Calculations on a sheet of MnGeSe4 (P2/m) (1 layer) with r²SCAN yield a magnetic moment of 0.5 Bohr magnetons per atom.

Calculations on the (100) surface of SrIn5 (Cmmm) (7.0 Å film) with GGA-PBEsol yield a surface energy per unit area of 0.6 J m⁻².

Calculations on the (001) surface of Al2MoO6 (P42/mnm) (12.9 Å film) with WC yield a calculated smallest direct gap of 1.201 eV.

Calculations on a thin (110)-oriented layer of Nb₅Pd₄As₄ (about 7 Å thick) with LDA yield a density of states within about 0.2 eV of the Fermi energy of 0.462 states/eV per atom.

With HSE06, we obtain for Au substituting for Pb (site 4 of 7) in Pb7S3SeTe3 (Cm) (1 in 21) (remark: doubtful: it includes the strain energy of another functional's geometry) a substitution energy E_sub of 2.3 eV.

With AM05, we obtain for ZrRhPdAl(100) surface (#119) (4.1 Å film) a workfunction of 3.2 eV.

Calculations on a 2D form of TaW₂S₆ (#8) (1 layer) with PET-OMAD-S (machine-learned potential) (remark: doubtful: it includes the strain energy of another functional's geometry) yield a ΔE_f of -1.0 eV/atom.

Calculations on the (111) surface of VPd3 (Pm-3m) (4.4 Å film) with BEEF-vdW (remark: doubtful: it includes the strain energy of another functional's geometry) yield a surface energy per unit area of 1.4 J m⁻².

Calculations on the neutral point defect V_Zn (site 2 of 3) in Sr₅Zn₆ (#65) (33-atom cell, Sr-rich) with r²SCAN yield a formation energy E_f of 0.3 eV.

With HSE03, we obtain for hexagonal HoH₃O₃(0001) surface (3.5 Å film) (remark: doubtful: the cells may be in different spin or electronic states, so their differences needn't come from the stated change) a calculated E_g of 5.4 eV.

With HSE06, we obtain for a neutral Y vacancy (site 2 of 3) in Y3Sc4AlN8 (P2) (32-atom cell) (remark: doubtful: the moment doesn't fit the electron count, so bands are partly filled on this k-mesh) a calculated maximum bandgap in the neighbourhood of the Fermi energy of 0.389 eV, a calculated HOMO-LUMO gap of 0.000 eV, a total spin moment per cell of 1.75 μ_B and a maximum spin magnetic moment on a single atom of 0.286 μ_B.

With SCAN+rVV10, we obtain for MgRh₂Al(110) surface (#123) (8.5 Å film) a density of states within about 0.2 eV of the Fermi energy of 0.499 states/eV per atom.

Calculations on the neutral point defect V_Pt (site 3 of 4) in Pt₉Cu₂In (#123) (24-atom cell) with GGA-PBEsol yield a density of states within about 0.4 eV of the Fermi energy of 0.869 states/eV per atom.

Calculations on the neutral point defect Al_Au (12-fold site) in Au₇Al₃ (#186) (40-atom cell) with HISS yield a density of states within about 0.4 eV of the Fermi energy of 0.242 states/eV per atom.

With PBEsol+SOC, we obtain for UN (#225) a magnetic moment of 0.5 Bohr magnetons per atom.

With GGA-PBEsol, we obtain for AlB₂P₃ (#156) a density of states within about 0.4 eV of the Fermi energy of 0.115 states/eV per atom.

Calculations on InAlSbAs(112̄0) surface (#156) (8.6 Å film) with GGA-PBEsol yield a valence band maximum below the vacuum level of 5.1 eV.

With HSE06, we obtain for I substituting for Te (next to 3 K, 1 Sc and 2 Y) in K2YScTe4 (P2/m) (1 in 16) a calculated maximum bandgap in the neighbourhood of the Fermi energy of 1.814 eV and a calculated HOMO-LUMO gap of 0.000 eV.

Calculations on LaIrSbO₆(112̄0) surface (#149) (5.3 Å film) with r²SCAN yield a maximum spin magnetic moment on a single atom of 0.415 μ_B.

With r²SCAN, we obtain for Zr₈ZnCd₃O₂ (#1) a density of 7.282 g/cm^3, an average nearest-neighbor distance of 2.401 Å, a lattice parameter a of 6.065 Å, a b of 6.674 Å, a lattice constant c of 7.122 Å and a nearest-neighbor distance averaged over Zn atoms of 2.663 Å.

With HSE06, we obtain for CoPt₅Cu₄ (#123) (remark: doubtful: it includes the strain energy of another functional's geometry) a ΔE_f of -0.2 eV/atom.

Calculations on the point defect Bi_Tc in SrTcO₃ (#12) (1 in 6) with r2SCAN+D3(BJ) yield a substitution energy E_sub of 3.3 eV.

With HSE06+D3(BJ), we obtain for the point defect Sn_S in 2H-TaS₂ (6.25% Sn) (remark: doubtful: the average over energy may be far from the value at the Fermi level itself, and can even change the other way) a density of states within about 0.4 eV of the Fermi energy of 0.318 states/eV per atom.

Calculations on CrZn7Ir (Imm2) with GGA-PBEsol yield a magnetic moment of 0.3 Bohr magnetons per atom.

Calculations on TiTaMo₂ (#63) with EAM (force field) yield an average volume per atom of 17 Å^3/atom.

Calculations on the neutral point defect Oᵢ in Ti₃SiN₂ (#194) (48-atom cell, from the pure elements) with r²SCAN yield a formation energy E_f of -2.3 eV.

Calculations on Ru₄Co₇Ni (#156) with GGA-PBEsol yield a density of states within about 0.4 eV of the Fermi energy of 1.161 states/eV per atom, a spin polarisation of the electronic states near the Fermi level of -17.11 % and a maximum spin magnetic moment on a single atom of 1.726 μ_B.

With PBEsol+SOC, we obtain for the point defect Ti_Nb in NbSe₂Cl₂ (#2) (1 in 6) a total spin moment per cell of 0.997 μ_B, a maximum spin magnetic moment on a single atom of 0.401 μ_B and a maximum absolute m_orb over all atomic sites of 0.004 μ_B.

With LDA, we obtain for WCo₂Al(110) surface (#123) (7.6 Å film) a calculated E_g of 0.0 eV.

With r²SCAN, we obtain for a neutral Pb vacancy (site 6 of 7) in Pb7S4Se3 (Cm) (42-atom cell, from the pure elements) a formation energy E_f of 2.4 eV.

With r²SCAN, we obtain for Mn substituting for Sn in stannite Cu2CdSnSe4 (I-42m) (1 in 4) (remark: doubtful: the moment doesn't fit the electron count, so bands are partly filled on this k-mesh) a calculated HOMO-LUMO gap of 0.000 eV.

With HSE06, we obtain for PbCd₃S₄(010) surface (#8) (10.5 Å film) a calculated E_g of 2.3 eV.